DFT results

- CdHgSTe in P3m1: LDA heat of formation -0.31 eV atom⁻¹
- Sc5GaN6 in C2/m: r2SCAN (remark: doubtful: it includes the strain energy of another functional's geometry) heat of formation -1.84 eV atom⁻¹
- CuZnAsBr in R3m, 2D form, 1 ML: PBE+D3(BJ) heat of formation -0.10 eV atom⁻¹
- 1T-HfS2 in P-3m1, 2D form, 1 ML: PBE+D3(BJ) heat of formation -1.60 eV atom⁻¹